First-principles data

When H_i point defect near the interface of a-ZrO2 on a-Al2O3 (on the a-ZrO2 side, 1.9 Å from interface 2, bonds: 1 O at charge +1, 2 Zr at charge -1) is calculated with TASK (remark: one site in one model; a metastable level in HSE06; the H stays a proton, with its electrons on the stack's own atoms; the same calculation in HSE06 missed its lab check), the (0/-1) charge transition level above the a-ZrO2 VBM is 2.87 eV.